We ran r2SCAN+rVV10 on the SrCaSn(100)/hexagonal MoTe2(0001) interface and found that its ideal work of separation (W_sep) is 0.542 J/m2, its shortest nearest-neighbor distance across the interface is 3.23 Å and its interface dipole barrier is -1.81 eV.

When the CoCr2O4(100)/NaYS2(10-14) interface is calculated with r2SCAN+rVV10, the ideal work of separation (W_sep) is 1.38 J/m2, the shortest nearest-neighbor distance across the interface is 2.15 Å and the interface dipole barrier is 1.58 eV.

We ran r2SCAN+rVV10 on Fm-3m Au(111) on Pc Ag2ZnSiS4(010) (remark: this method failed a lab check: work of separation) and found that its ideal work of separation (W_sep) is 0.877 J/m2.

When Ta(110) deposited on Sr-terminated SrHfO3(010) is calculated with r2SCAN+rVV10 with HSE06 band edges, the φBn is 1.23 eV.